Calculated properties

When SiN (space group Pnnm) (under 8 GPa) is calculated with HSEsol, the volume per atom is 11.6 A^3/atom. We ran BEEF-vdW on CaSn2Te3 (space group P-3m1) (+1% biaxial strain in the (0001) plane) and found that its electron band mass is 0.18 m_0. When VMo2 (space group P21/m) is calculated with MS0, the volume per atom is 14.8 A^3/atom. We ran LDA on Sc3CoAg2 (space group Cmmm) and found that its heat of formation is -0.34 eV atom⁻¹.